Calculated properties

HSE06+BSE run on CH3N3O2S (space group P-1, No. 2), +2% uniaxial strain along [001] finished: ground-state direct-exciton binding energy = 3.990 eV, optical gap (lowest bright exciton) = 4.334 eV